With r2SCAN+rVV10, we obtain for the reaction C4H10O3P* → C4H9O3P + H* at a full inhibitor layer of butylphosphonic acid (bound by BuPO3H2 → PC4H10O3* + ½ H2; 4.8 per nm²) on clean Pt(111) (1.67 nm² cell) (remark: the reference surface relaxed to a lower form) a q<sub>Bader</sub> of the reacting Pt atom at the transition state of 0.07 e and a q<sub>Bader</sub> of the reacting H atom at the transition state of 0.00 e.